Simulation summary

We ran PBEsol on r2SCAN+rVV10 geometries on a slab model of the orthorhombic Pca21 Hf0.5Zr0.5O2 (101) surface (free-standing, 8 cation layers) (spontaneous polarization along c, Hf/Zr/Hf/Zr plane sequence, 1 OH⁻/37 Å² added to the + face, 1 H⁺/37 Å² to the − face) (remark: not checked against measurements; sensitive to the arrangement of H) and found that its vacuum level (VL) offset of the +P face with respect to the −P face is 0.11 eV.

When Au_2 on clean AlN(10-10) (lowest-energy isomer identified, without surface reaction) is calculated with rev-vdW-DF2 (remark: the same calculation in r2SCAN+rVV10 missed its lab check), the Eb = [n E_adatom/slab − E_cluster/slab − (n − 1) E_slab]/n is 0.66 eV, the binding energy of one atom to the rest of the adsorbed cluster, relative to an isolated adatom (positive if bound) is 1.31 eV, the E_form per atom (vs. bulk metal) is 0.57 eV and the per-atom atomization energy of the supported cluster, to free atoms and the bare surface is 2.80 eV.

When the etch step (*Ge)3GeF + H2O(g) → (*Ge)2GeF(OH) + *GeH (H2O breaking the Ge-Ge back bond) on H-terminated Ge(111) (one H per surface Ge atom) (1.25 nm² surface cell) is calculated with transition-state theory on r2SCAN+rVV10 (remark: this method missed its lab check on barriers), the log10(r/s⁻¹) for barrier crossing per vacant site from the gas at 1 Torr and 25 °C is -23.0, the log10(r/s⁻¹) for barrier crossing per vacant site from the gas at 1 Torr and 250 °C is -12.2, the log10(r/s⁻¹) for barrier crossing per vacant site from the gas at 1 Torr and 600 °C is -6.2, the decadic logarithm of the barrier-crossing rate constant in s⁻¹ from the adsorbed state at 25 °C is -18.5, the decadic logarithm of the barrier-crossing rate constant in s⁻¹ from the adsorbed state at 250 °C is -6.0 and the decadic logarithm of the barrier-crossing rate constant in s⁻¹ from the adsorbed state at 600 °C is 0.7.

We ran r2SCAN ΔSCF on HSE06 geometries on an O atom (bonded to 2 Si at 1.72 to 1.74 Å and 1 Hf at 2.24 Å; at the interface) in a stack of HfO2/Si(001) interface (remark: atoms' shifts narrowly missed their lab check; one small model of the interface) and found that its ΔBE(O 1s) vs. the amorphous HfO2 interior mean is 1.81 eV.

We ran ωB97M-V/SMD//B3LYP-D4 on the third intermediate in the aqueous cleavage of the Si-N bond of SiF3-NHSiH3 (a cluster model of silicon nitride) by H3PO4 with H3O⁺ (3 further explicit waters, etchant at 1 mol/L, its parts already together, associative path; at this point: adduct) and found that its WBI(Si–N_leaving) is 0.46, its central Si atomic charge (IAO) is 1.95 e and its charge of the departing N atom in the intrinsic atomic orbital basis is -0.94 e.

We ran rev-vdW-DF2//r2SCAN+rVV10 on the reaction ScI2* + F* → Sc vacancy + ScFI2(g) at a top Sc atom (originally bonded to 6 F) on ScF3 (100) facet at its site of sixfold coordination (1.62 nm² surface cell) (remark: not checked against measurements; includes a rearrangement of the surface; the vacancy's form may be peculiar to r2SCAN+rVV10) and found that its desorption energy of the etching product is 4.42 eV.

When gaseous GaCl3(NCMe) (name: (acetonitrile)trichlorogallium) is calculated with ωB97M-V//ωB97X-D3(BJ) (remark: not checked against measurements), the vertical ionization energy is 10.74 eV, the first adiabatic ionization energy is 9.90 eV, the adiabatic electron affinity (AEA) with the anion as a loose complex of fragments is 1.54 eV and the VDE of the anion (dissociated into weakly bound fragments) is 3.74 eV.

When InGaZnO4 (R3m) with Si on 11.1% of the Ga sites (1.4×10²¹ cm⁻³) (crystal with Ga and Zn in separate layers, periodic array of neutral dopants, at the undoped r2SCAN lattice, no spin-orbit coupling) is calculated with r2SCAN (remark: the same calculation in HSE06 missed its lab check), the calculated electron-induced band gap change in the pristine host (jellium model, equal carrier density) is -0.002 eV, the optical bandgap increase of the undoped host with as many excess electrons in a homogeneous neutralizing background is 1.355 eV, the electron optical mass in the jellium-doped pure host at equal carrier density is 0.465 m_e and the unscreened plasma frequency of the undoped host with the same number of electrons in a jellium background is 2.01 eV.

When the breakup of the free negative ion SiF2BrI⁻ into SiF2I and Br⁻ fragments is calculated with ωB97M-V//ωB97X-D3(BJ) (remark: not checked against measurements), the 0 K dissociation energy is 1.91 eV.

When the model's 34 Al atoms bonded to five O in the amorphous Al2O3 in a stack of amorphous Al2O3 between Mo(110) electrodes with 6.2 more O per nm² is calculated with PBEsol on r2SCAN geometries (remark: atoms' shifts narrowly missed their lab check; one small model of the interface; the stack has a lower, rebuilt form; the shift's zero is unsure by a few tenths of an eV; the frozen core made Al's shifts 12% off in test molecules), the average initial-state contribution to the Al 2p binding-energy shift, measured from the mean line 3 to 5.5 Å into the amorphous Al2O3 from the metal is 0.01 eV, the min. initial-state Al 2p BE shift vs. the mean BE in a-Al2O3, 3–5.5 Å from the metal is -0.93 eV and the maximum initial-state contribution to the Al 2p binding-energy shift, measured from the mean line 3 to 5.5 Å into the amorphous Al2O3 from the metal is 0.64 eV.

When the reaction Rh(EtCp)(CO)2* + H* → Rh(CO)2* + EtCpH* on Rh(111) (EtCpH: 1-ethylcyclopentadiene) is calculated with harmonic transition-state theory on RPBE//rev-vdW-DF2 (remark: the path may rise further; only an estimate, as no saddle converged), the log10 of the forward rate constant in s⁻¹ at 200 °C, per site at unit coverages is -4.1, the log10 of the forward rate constant in s⁻¹ at 300 °C, per site at unit coverages is -1.1, the log10 of the forward rate constant in s⁻¹ at 400 °C, per site at unit coverages is 1.1 and the log10 of the reverse rate constant in s⁻¹ at 300 °C, per site at unit coverages is 4.5.

We ran r2SCAN+rVV10//rev-vdW-DF2 on CoBr2 in P-3m1 (remark: not checked against measurements; open d shells are described poorly without a U) and found that its formation energy per atom (from solid Co and Br₂ gas) is -0.9 eV per atom.

When the N–Rh pair (neutral atoms, isolated) (most stable electronic state found) is calculated with scalar-relativistic r2SCAN, the HOMO level at 0.15 Å separation is -6.04 eV, the HOMO level at 0.2 Å separation is -3.89 eV, the HOMO level at 0.25 Å separation is -3.96 eV, the HOMO level at 0.3 Å separation is -4.16 eV, the HOMO level at 0.35 Å separation is -4.21 eV and the HOMO level at 0.4 Å separation is -4.24 eV.

When Mn at the Ti position (Mn_Ti) in cubic titanium(III) nitride in Fm-3m is calculated with PBEsol on r2SCAN geometries, the Mn magnetic moment is 3.17 μ_B.

When Ti(CH3NCH2)* dissociation to Ti* + CH3NCH2* over Si/Ti-terminated Ti5Si3(0001) is calculated with harmonic transition-state theory on RPBE//rev-vdW-DF2 (remark: its magnetic state may differ from rev-vdW-DF2's), the log10 of the forward rate constant in s⁻¹ at 200 °C is 5.3, the log10 of the forward rate constant in s⁻¹ at 300 °C is 6.6 and the log10 of the forward rate constant in s⁻¹ at 400 °C is 7.6.

When the electron-attachment-induced cleavage of vapor-phase TiCl(OH)3 into neutral Ti(OH)3 and the atomic chlorine anion is calculated with ωB97M-V//ωB97X-D3(BJ) (remark: not checked against measurements), the thermochemical threshold Eth(0 K) is 0.48 eV.

We ran PBEsol on the band of the umbrella of CH3 bonded to Si (2 modes per cell) at the reacting site after the step O-H* + SiMe2(NMe2)2 → O-SiMe2(NMe2)* + HNMe2 on hydroxylated (-111) surface of monoclinic HfO2 with 2.3 terminal OH/nm² and 2.3 bridging OH/nm² (cell area 1.3 nm²) (remark: such values missed their lab check in r2SCAN+rVV10; the product may have lower forms) and found that its harmonic freq. (intensity-weighted avg.) is 1201 cm-1.

When a surface Ga atom (bonded to 4 O, and to O of the adsorbate; 2.4 Å below the adsorbate-free surface's top heavy atom) beside intact adsorbed acetic acid on OH-terminated amorphous InGaZnO4 (6.9 OH nm⁻²) (coverage 0.86 × 10¹⁴ cm⁻²) is calculated with r2SCAN+rVV10 (remark: one small patch, and a learned potential made the glass; the surface is metastable, as it has a lower form), the distance from Ga to its nearest bonded O neighbour is 1.85 angstrom, the largest bond length d(Ga–O) is 1.95 angstrom and the Ga–O bond length to the adsorbate is 2.17 angstrom.

When interstitial hydrogen in amorphous indium zinc oxide (In:Zn = 1:1) (Fermi energy at EC, chemical potential set by ½H2) is calculated with DD-PBE0 (remark: a learned potential made the glass; the activation energy is too high, to judge by measurements), the inter-sample standard deviation of the lowest formation energy plus the long-range migration barrier, charge state +1 is 0.09 eV.

When the reaction Ru(tmm)(CO)3 → Ru(tmm)(CO)2* + CO (Ru(tmm)(CO)3 = tricarbonyl(trimethylenemethane)ruthenium) at a full inhibitor layer of (dimethylamino)trimethylsilane (bound by SiMe3(NMe2) + H* → SiC3H9* + C2H7N; 3.4 per nm²), less one molecule per cell, on amorphous TiO2 surface with an OH density of 4.1 nm⁻² (supercell area 1.46 nm², p_gas = 10 Pa) is calculated with transition-state theory on rev-vdW-DF2//r2SCAN+rVV10 (remark: not checked against measurements; one patch of a glass that a learned potential made; with estimated vibrations), the log10 k_fwd (k_fwd in s⁻¹, adsorbed reactant) at 250 °C is -4.1.

When wurtzite GaN doped with 12.5% Sc on the cation sites (zero external stress, random alloy modelled by one Ga42Sc6N48 SQS) is calculated with r2SCAN+rVV10 (remark: not checked against measurements), the ε11^S (static, ⊥ c) is 9.98 and the εzz (static, z ∥ c) at constant strain is 11.38.

We ran BEEF-vdW + harmonic transition-state theory on rescaled rev-vdW-DF2 geometries and vibrations on outward F diffusion at Al(111) (2.0 F atoms/nm², from the lowest-energy site at a depth of 2.15–4.3 Å to the lowest-energy site within 2.15 Å below the surface) (remark: not checked against measurements) and found that its common logarithm of the first-order rate constant (s⁻¹) at 200 °C is 5.9, its common logarithm of the first-order rate constant (s⁻¹) at 300 °C is 7.1 and its common logarithm of the first-order rate constant (s⁻¹) at 400 °C is 7.9.

We ran transition-state theory on HSE06-D3(BJ)//r2SCAN+rVV10 on HfCl4 adsorbed on a full inhibitor layer of butylphosphonic acid (bound by BuPO3H2 + OH* → PC4H10O3* + H2O; 4.5 per nm²) on hydroxylated (-111) surface of monoclinic ZrO2, with 4.5 bridging OH groups per nm² (supercell area 1.33 nm², p_gas = 10 Pa) (remark: not checked against measurements; the reference layer relaxed to a lower form; with estimated vibrations) and found that its log10(θ) at adsorption-desorption equilibrium for the intact molecule, 250 °C, reactions ignored is -0.1.

When C2H2 adspecies on the Al termination of CuAl2(001) (theta phase) is calculated with rev-vdW-DF2, the ΔE_ZPE,ads is 0.07 eV, the net atoms-in-molecules (AIM) charge of the adsorbate is -1.79 e, the ΔΦ upon adsorption (1 adsorbate per 1.46 nm²) is -0.09 eV and the highest-frequency harmonic mode of the adsorbate is 2953 cm-1.

When Hf substituting for one Ti atom at a depth of 4.7 Å in Si-terminated C54 TiSi2(111) (a < b < c setting) is calculated with r2SCAN+rVV10 on rescaled rev-vdW-DF2 geometries (remark: the same calculation in rev-vdW-DF2 missed its lab check on pure metals; the clean surface is partly reconstructed), the substitution energy E_sub (Hf on the Ti site, elemental solid reference states) is 0.36 eV.

When Al-substituting Rh at the [001] symmetric tilt Σ5 (310) grain boundary in CsCl-type RhAl (substituting on the most compressed Al site, one antisite atom per 0.84 nm²) is calculated with r2SCAN (remark: not checked against measurements), the E_seg relative to a substitutional site in bulk RhAl (negative if bound) is 0.41 eV.

We ran HISS on Au at the Si position (Au_Si) in 4H-carborundum (at a hexagonal (h) Si lattice site, total spin moment 2 μB in the +1 charge state and 3 μB in the 0 charge state) and found that its ΔQ (+1/0) is 0.69 amu^½ Å and its maximum displacement of any atom between the q = +1 and q = 0 geometries is 0.06 angstrom.

When the reaction [C4H9S]* + MoCl5 → Cl* + [C4H9S]MoCl4 at a full inhibitor layer of butanethiol (bound by BuSH + OH* → C4H9S* + H2O; 5.6 per nm²) on Cu2O(100) with 5.6 bridging OH per nm² (a model of copper's native oxide) (1.43 nm² cell, gas at 10 Pa) is calculated with transition-state theory on HSE06-D3(BJ)//r2SCAN+rVV10 (remark: not checked against measurements; a higher saddle may lie on the way; a surface atom is drawn up, over an unknown barrier; from a constrained structure, not a true saddle; includes a rearrangement of the surface; its electronic state is in doubt; other bonds change too; the top may be a constrained point on the way into the layer; with estimated vibrations), the log10(k_−1/s⁻¹) for the reverse step at 400 °C is 5.1.

When MoCl5 adsorbed on a full inhibitor layer of benzotriazole (bound by benzotriazole + NH2* → C6H4N3* + NH3; 3.4 per nm²) on amorphous Si3N4 with 4.3 NH2 and 4.3 NH per nm² (1.16 nm² cell) is calculated with r2SCAN+rVV10 (remark: not checked against measurements; one patch of a glass that a learned potential made; the slab has a lower form), the E_ads of the molecule (negative = bound) is -0.72 eV.

When one In atom on free-standing monolayer 1H-MoSe2 with O in place of one Se of the upper face is calculated with rev-vdW-DF2 on r2SCAN+rVV10 geometries (remark: the same calculation in r2SCAN+rVV10 missed its lab check), the binding strength at the deepest site, measured from the isolated atom (positive if bound) is 1.58 eV, the energy at the penetration transition state, referenced to the free atom is 3.75 eV, the energy relative to an adatom on the pristine sheet at its deepest site is -0.52 eV and the energy at the top of the pass-through path measured from the adatom state on the pristine monolayer is 4.82 eV.

When Al-substituted polar orthorhombic HfO2 with Al on 6.25% of cation sites and 1.56% of the O sites vacant to compensate it ((001) layer under equibiaxial strain of -1%, one Hf30Al2O63 special quasi-random cell, domain-wall-free switching through Pbcm with oxygen displaced across the cation layers) is calculated with LDA (remark: the same calculation in r2SCAN+rVV10 missed its lab check; real films switch at far lower fields), the forward intrinsic coercive field (maximum-slope estimate from the switching path) is 19.6 MV/cm and the intrinsic coercive field from the maximum slope of the switching path, backward is 16.3 MV/cm.

When the initial uptake of RuO4 with no inhibitor on bare NiSi(010), in the setting Pnma, whose b is the shortest axis versus amorphous SiO2 with 4.1 OH per nm² (p_precursor = 10 Pa) is calculated with transition-state theory on r2SCAN+rVV10 (no better than guessing on published processes) (remark: this method missed its lab check on sticking probabilities; first steps on ideal surfaces, not a film's selectivity; one patch of a glass that a learned potential made; the limits are for a further step that takes 1 s or no time; the slab has a lower form; this approach missed its lab check on selectivity; uptake on NiSi(010) may be too high), the lower limit of the base-10 logarithm of the rate of uptake on NiSi(010) relative to that on SiO2 at 150 °C is 11.3, the lower limit of the base-10 logarithm of the rate of uptake on NiSi(010) relative to that on SiO2 at 250 °C is 10.0, the lower limit of the base-10 logarithm of the rate of uptake on NiSi(010) relative to that on SiO2 at 350 °C is 9.1, the upper limit of log10 of the uptake rate on NiSi(010) over that on SiO2 at 150 °C is 23.4, the upper limit of log10 of the uptake rate on NiSi(010) over that on SiO2 at 250 °C is 22.0 and the upper limit of log10 of the uptake rate on NiSi(010) over that on SiO2 at 350 °C is 21.1.